Computed values

Formula, Symmetry, Functional, DOS within ~0.2 eV of EF [states/eV per atom]
Li₂ScTaRh₄, R-3m, rSCAN, 0.437